We ran MS-B86bl on Ga substituting for Si in YbOs2Si2 (space group I4/mmm) (1 in 10) and found that its mean density of states in a window of roughly ±0.4 eV centred on E_F is 0.475 states/eV per atom.
When a neutral Co-on-Al antisite (next to 3 Al, 12 Co and 1 Ti) in TiNbCo8Al2 (space group P3m1) (supercell of 36 atoms) is calculated with BEEF-vdW (remark: doubtful), the mean density of states in a window of roughly ±0.4 eV centred on E_F is 1.271 states/eV per atom, the near-E_F spin polarization is -35.44 %, the total spin magnetic moment of the cell is 23.9 μB and the largest atomic spin magnetic moment is 1.491 μB.
When Ga substituting for Al (site 4 of 4) in CaMg3Al8 (space group P3m1) (1 of 24 replaced) is calculated with GGA-PBEsol, the mean density of states in a window of roughly ±0.4 eV centred on E_F is 0.434 states/eV per atom.
When PdTe (space group R3m) is calculated with GGA-PBEsol, the mean density of states in a window of roughly ±0.4 eV centred on E_F is 0.458 states/eV per atom.
When Pd5Zn (space group P-62m) is calculated with HSEsol, the mean density of states in a window of roughly ±0.4 eV centred on E_F is 0.912 states/eV per atom.
We ran r2SCAN meta-GGA on C substituting for N (next to 4 Nb, 1 Ti and 1 Zr) in Zr2TiNbN4 (space group P4mm) (1 in 16) and found that its mean density of states in a window of roughly ±0.4 eV centred on E_F is 0.367 states/eV per atom.
When Nb2VRh (space group P42/mmc) is calculated with vdW-DF2, the mean density of states in a window of roughly ±0.4 eV centred on E_F is 1.100 states/eV per atom.
We ran HSE06 hybrid DFT on Bi substituting for Sn (site 7 of 8) in Sn8Ge3Si5 (space group Pm) (1 in 16) and found that its mean density of states in a window of roughly ±0.4 eV centred on E_F is 0.136 states/eV per atom.
When a neutral vacant Pd site (next to 2 Pd and 10 Pt) in Pt4Pd3 (space group Immm) (supercell of 35 atoms) is calculated with GGA-PBEsol, the mean density of states in a window of roughly ±0.4 eV centred on E_F is 1.557 states/eV per atom.
When Sc4Ti4SiGe3 (space group I4mm) is calculated with GGA-PBEsol, the mean density of states in a window of roughly ±0.4 eV centred on E_F is 0.900 states/eV per atom and the mixing energy relative to ScTiSi and ScTiGe in the P4/nmm structure is -0.132 meV per atom.
We ran GGA-PBEsol on Al4TeS3 (space group Pm-3m) and found that its mean density of states in a window of roughly ±0.4 eV centred on E_F is 0.350 states/eV per atom and its highest zone-center phonon frequency of the computed cell is 349.8 cm-1.
When a neutral Si vacancy (site 6 of 8) in Si2CGe (space group Cm) (48-atom cell) is calculated with r2SCAN meta-GGA, the mean density of states in a window of roughly ±0.4 eV centred on E_F is 0.199 states/eV per atom.